At the r²SCAN level, TiBi2O5 (#36) shows a formation energy of -2.08 eV/atom.

At the r²SCAN level, the Mo2ScO6(10-1) surface (#14) shows a work function of 5.27 eV.

At the r²SCAN level, the PtIrLuSi2(104) surface (#129) shows a surface energy of 1.83 J/m2.

At the r²SCAN level, the (001) surface of Ba3PdIn2 (Pnma) shows a work function of 2.63 eV.